First-principles data

Tl<sub>2</sub>ZrS<sub>3</sub> in No. 11, neutral v<sub>S</sub> center by r²SCAN+rVV10 → total magnetic moment change ΔM upon vacancy formation 0.00 Bohr magnetons
Mn<sub>7</sub>SiO<sub>12</sub> in No. 142, neutral v<sub>O</sub> center by r²SCAN+U → total magnetic moment change ΔM upon vacancy formation 2 Bohr magnetons
Ba2MnNbO6 in I4/mmm, neutral O vacancy by r2SCAN → total magnetic moment change ΔM upon vacancy formation 0.56 Bohr magnetons
LiAlO2 in P-3m1, neutral Al vacancy by r2SCAN → total magnetic moment change ΔM upon vacancy formation 3 Bohr magnetons
AgCuS in No. 63, neutral v<sub>Ag</sub> center by r2SCAN → total magnetic moment change ΔM upon vacancy formation 0.00 Bohr magnetons
Li<sub>2</sub>CdGeSe<sub>4</sub> in No. 82, neutral v<sub>Ge</sub> center by r²SCAN+rVV10 → total magnetic moment change ΔM upon vacancy formation 0.00 Bohr magnetons
ZnCr<sub>2</sub>O<sub>7</sub> in No. 5, neutral v<sub>O</sub> center by r²SCAN+U → total magnetic moment change ΔM upon vacancy formation 2 Bohr magnetons
ilmenite NaBiO3 in R-3, neutral O vacancy by r2SCAN → total magnetic moment change ΔM upon vacancy formation 0.00 Bohr magnetons
MoTeO<sub>6</sub> in No. 148, neutral v<sub>O</sub> center by r2SCAN → total magnetic moment change ΔM upon vacancy formation 0.00 Bohr magnetons
BaSrFe<sub>2</sub>O<sub>6</sub> in No. 123, neutral v<sub>O</sub> center by r²SCAN+U → total magnetic moment change ΔM upon vacancy formation 1.75 Bohr magnetons
LiMg2AlSe4 in Pc, neutral Al vacancy by r2SCAN → total magnetic moment change ΔM upon vacancy formation 1 Bohr magnetons
double perovskite Sr<sub>2</sub>NiWO<sub>6</sub> in No. 87, neutral v<sub>O</sub> center by r²SCAN+U → total magnetic moment change ΔM upon vacancy formation 2 Bohr magnetons
CaZnSi<sub>3</sub>O<sub>8</sub> in No. 2, neutral v<sub>O</sub> center by r2SCAN → total magnetic moment change ΔM upon vacancy formation 0.00 Bohr magnetons
Cu<sub>3</sub>VSe<sub>4</sub> in No. 215, neutral Va<sub>Se</sub> center by r2SCAN → total magnetic moment change ΔM upon vacancy formation 0.00 Bohr magnetons
Ag<sub>2</sub>Au<sub>3</sub>S<sub>5</sub> in No. 12, neutral v<sub>Ag</sub> center by r2SCAN → total magnetic moment change ΔM upon vacancy formation 0.00 Bohr magnetons
LiSi<sub>11</sub>BO<sub>24</sub> in No. 1, neutral v<sub>Li</sub> center by r2SCAN → total magnetic moment change ΔM upon vacancy formation 0.00 Bohr magnetons
Ca<sub>2</sub>Al<sub>6</sub>O<sub>11</sub> in No. 136, neutral v<sub>Ca</sub> center by r2SCAN → total magnetic moment change ΔM upon vacancy formation 0.00 Bohr magnetons
BaY<sub>2</sub>NiO<sub>5</sub> in No. 71, neutral v<sub>O</sub> center by r²SCAN+U → total magnetic moment change ΔM upon vacancy formation 0.00 Bohr magnetons
defect chalcopyrite ZnAl<sub>2</sub>Se<sub>4</sub>, neutral v<sub>Al</sub> center by r2SCAN → total magnetic moment change ΔM upon vacancy formation 1 Bohr magnetons
PdNb<sub>2</sub>Se<sub>6</sub> in No. 12, neutral v<sub>Se</sub> center by r²SCAN+rVV10 → total magnetic moment change ΔM upon vacancy formation 0.00 Bohr magnetons
2H-BaCoO<sub>3</sub>, neutral v<sub>O</sub> center by r²SCAN+U → total magnetic moment change ΔM upon vacancy formation 2 Bohr magnetons
Ba2CdAs2 in Pmmn, neutral Cd vacancy by r2SCAN → total magnetic moment change ΔM upon vacancy formation 0.00 Bohr magnetons
LaNi<sub>2</sub>Th<sub>2</sub>N<sub>5</sub> in No. 71, neutral v<sub>N</sub> center by PBEsol → total magnetic moment change ΔM upon vacancy formation 0.00 Bohr magnetons
CsLaCdSe<sub>3</sub> in No. 63, neutral v<sub>Cd</sub> center by r²SCAN+rVV10 → total magnetic moment change ΔM upon vacancy formation 0.00 Bohr magnetons
Ra<sub>2</sub>FeNbO<sub>6</sub> in No. 166, neutral v<sub>O</sub> center by r2SCAN → total magnetic moment change ΔM upon vacancy formation 0.00 Bohr magnetons
CsRbCo<sub>2</sub>O<sub>4</sub> in No. 82, neutral v<sub>O</sub> center by r²SCAN+U → total magnetic moment change ΔM upon vacancy formation 0.00 Bohr magnetons
Pt<sub>3</sub>Cu<sub>2</sub>Zn in No. 164, neutral v<sub>Zn</sub> center by r2SCAN → total magnetic moment change ΔM upon vacancy formation 0.00 Bohr magnetons
BaFeO<sub>3</sub> in No. 160, neutral v<sub>O</sub> center by r2SCAN → total magnetic moment change ΔM upon vacancy formation 2 Bohr magnetons
BaNiTeO<sub>6</sub> in No. 149, neutral v<sub>O</sub> center by r²SCAN+U → total magnetic moment change ΔM upon vacancy formation 2 Bohr magnetons
MgSn(BO<sub>3</sub>)<sub>2</sub> in No. 148, neutral v<sub>O</sub> center by r2SCAN → total magnetic moment change ΔM upon vacancy formation 0.00 Bohr magnetons
CoSn<sub>2</sub>TaS<sub>8</sub> in No. 6, neutral v<sub>S</sub> center by r²SCAN+rVV10 → total magnetic moment change ΔM upon vacancy formation 1 Bohr magnetons
AgZn2GaSe4 in I-42m, neutral Se vacancy by r²SCAN+rVV10 → total magnetic moment change ΔM upon vacancy formation 0.00 Bohr magnetons